DFT results

| formula | space group | theory | calculated minimum vertical band gap in the presence of SOC [eV] | experimental value |
|---|---|---|---|---|
| NiAs-type MgTe | P63/mmc | r²SCAN+rVV10 | 2.55 | MgTe (zincblende, F-43m): band gap 3.4 eV (direct, low temperature) |